- ZrNbSnS6 in P3m1, No. 156: HSE06 hybrid DFT calculated band gap 0.0 eV
- β-WB in Cmcm, No. 63: HSE03 calculated band gap 0.0 eV [observed: band gap = 0 eV (β, orthorhombic Bf CrB-type, metallic, no gap)]